Calculated properties

cleavage of the OsO–O bond in gas-phase OsO2 by r2SCAN-D4//ωB97X-D3(BJ) (remark: not checked against measurements; a ground state's spin is unsure; lacks the spin-orbit correction) -> 0 K bond dissociation energy 6.85 eV
the gas-phase dissociative electron attachment e⁻ + Zr(SiH3)4 → Zr(SiH3)3⁻ + SiH3 by CCSD(T)//ωB97X-D3(BJ) (remark: not checked against measurements) -> minimum energy thermochemically required for the reaction at 0 K 0.35 eV
Ir(CH3C(O)CC(CH3)O)(C2H4)2 adsorbed on a (211)-oriented iridium substrate by r2SCAN+rVV10//rev-vdW-DF2 (remark: the same calculation in rev-vdW-DF2 missed its lab check) -> E_f (vs. Ir(s), CH4(g), H2O(g), H2(g)) 6.87 eV
H-passivated Si(111) surface with one H per top-layer Si, ordered monolayer of the alkyne C6H10 (Si-H* + R-C≡CH → Si-CH=CHR*, R = butyl) by r2SCAN+rVV10 on rev-vdW-DF2 geometries (remark: this kind of calculation missed its lab check) -> energetically most favorable coverage on a per-molecule basis (out of 3.13, 3.91 and 5.21) 3.91 molecules/nm²